Formula & Space group & Method & Shear modulus (Hill average) [GPa] & Young's modulus (Hill average) [GPa] & Poisson's ratio (Hill average) & Longitudinal speed of sound in a polycrystal [km/s] & Transverse speed of sound in a polycrystal [km/s] & Elastic Debye temperature [K] \\
\hline
monoclinic ordered Ta$_{0.2}$Nb$_{0.8}$N & Cm, #8 & PET-MAD-S 1.6 (machine-learned potential) & 205.5 & 490.5 & 0.194 & 7.553 & 4.656 & 689.6 \\